CpH/Ru(0001) | rev-vdW-DF2 (remark: this method missed its lab check on binding energies) | adsorption free energy in the harmonic approximation at 200 °C and 10 Pa: -1.05 eV | adsorption free energy in the harmonic approximation at 300 °C and 10 Pa: -0.78 eV | adsorption free energy in the harmonic approximation at 400 °C and 10 Pa: -0.51 eV
SiF$_{2}$ on Co/Si-terminated CoSi$_{2}$(110) | rev-vdW-DF2 (remark: this method missed its lab check on binding energies) | adsorption free energy in the harmonic approximation at 200 °C and 10 Pa: -0.65 eV | adsorption free energy in the harmonic approximation at 300 °C and 10 Pa: -0.40 eV | adsorption free energy in the harmonic approximation at 400 °C and 10 Pa: -0.16 eV
C$_{2}$H$_{4}$ adsorbed on the Mo (111) facet | r2SCAN+rVV10//rev-vdW-DF2 (remark: the same calculation in rev-vdW-DF2 missed its lab check on binding energies) | adsorption free energy in the harmonic approximation at 200 °C and 10 Pa: -0.62 eV | adsorption free energy in the harmonic approximation at 300 °C and 10 Pa: -0.37 eV | adsorption free energy in the harmonic approximation at 400 °C and 10 Pa: -0.13 eV
atomic Cl adsorbed on Si-terminated hexagonal MoSi2(10-11) | optB88-vdW//rev-vdW-DF2 (remark: the same calculation in rev-vdW-DF2 missed its lab check on binding energies) | adsorption free energy in the harmonic approximation at 200 °C and 10 Pa: -2.55 eV | adsorption free energy in the harmonic approximation at 300 °C and 10 Pa: -2.34 eV | adsorption free energy in the harmonic approximation at 400 °C and 10 Pa: -2.13 eV